Q: What does GGA-PBEsol give for La3TiAl2O9 (space group No. 164) (+1.5% biaxial strain parallel to (11-20))?
A: The net spin moment is 0.1 Bohr magnetons per atom.

Task: estimate the SevenNet-l3i5 (machine-learned potential) result for TaCo2Al (space group No. 225).
Answer: average volume per atom 13 Å³/atom

Task: estimate the MS-PBEl result for Fe3Pd (space group No. 59).
Answer: mean density of states in a window of roughly ±0.2 eV centred on E_F 0.732 states/eV per atom, spin polarization near the Fermi level -62.37 % and maximum local spin moment 3.040 Bohr magnetons

Q: What does optB86b-vdW give for Ni2GaS4 (space group No. 227)?
A: The mean density of states in a window of roughly ±0.4 eV centred on E_F is 0.696 states/eV per atom.

Task: estimate the MACE-MPA-0 (machine-learned potential) result for V3SnGe5 (space group No. 5).
Answer: average volume per atom 15 Å³/atom

Q: What does MS1 give for Y2MnNi4As3 (space group No. 115)?
A: The net spin moment is 0.4 Bohr magnetons per atom.

Q: What does HLE17 give for Ga7Bi2 (space group No. 162)?
A: The calculated band gap E_g is 0.0 eV.

Q: What does GGA-PBEsol give for CuPt-ordered Ga2PAs (remark: without LO-TO splitting)?
A: The maximum zone-center phonon frequency (no LO-TO splitting) is 350 cm⁻¹.